DFT results

compound	system	method	remark	lower limit of log10 of the uptake rate on O-covered W over that on HfO2 (400 °C)	lower limit of log10 of the uptake rate on O-covered W over that on HfO2 (550 °C)	upper limit of log10 of the uptake rate on O-covered W over that on HfO2 (400 °C)	upper limit of log10 of the uptake rate on O-covered W over that on HfO2 (550 °C)
W(110) + ½ ML O (3-fold, 2×1) vs. amorphous HfO₂, 6.7 OH/nm²	initial uptake of MoO2Cl2 with no inhibitor, at 10 Pa precursor	transition-state theory on optB88-vdW//r²SCAN+rVV10 (no better than guessing on published processes)	r2SCAN+rVV10 missed its lab check on sticking probabilities; first steps on ideal surfaces, not a film's selectivity; one patch of a glass that a learned potential made; the limits are for a further step that takes 1 s or no time; this approach missed its lab check on selectivity	-1.2	-4.1	0.0	0.1